## β-Ag2Te (P2_1/c, no. 14), (0 1 0) facet, 4.5 Å slab
r2SCAN+D4 results
EA: 3.83 eV

## HfZrO4 (Pc), (010) surface, 10.1 Å film
HSE06@PBE results
EA: 3.01 eV

## Bi2Sb2Se3STe2 (Pm), sheet, 2 layers
PBE+D4 results
remark: doubtful
EA: 4.63 eV

## LiScS2 (P-6m2, no. 187), (11-20) facet, 4.3 Å slab
PBE results
EA: 3.49 eV

## Ti2PtPdSi2 (Pmn2_1, no. 31), (1 0 0) facet, 3.8 Å slab
PBEsol results
EA: 4.38 eV

## MgCdS2 (P3m1, no. 156), (11-20) facet, 6.2 Å slab
revPBE+D3 results
EA: 3.56 eV

## BaSnF4 (P4/nmm, no. 129), nanosheet, 1L nanosheet
revPBE+D3(BJ) results
EA: 1.18 eV

## BiSbSeTe2 (C2/m, no. 12), nanosheet, layer count 2
PBE+D3(BJ) results
EA: 4.47 eV

## 3R-MoS2 (R3m), sheet, 3 layers
r2SCAN results
remark: doubtful
EA: 4.23 eV
experiment: MoS2 (P63/mmc): electron affinity = 4 eV

## InS (P63/mmc), sheet, 1 layer
HSE06@PBE results
EA: 4.23 eV

## Sc2InGaN4 (P21/m), (010) surface, 6.3 Å film
PBEsol results
EA: 3.46 eV

## In3GaSe3S, nanosheet
r2SCAN+rVV10 results
remark: doubtful
EA: 4.04 eV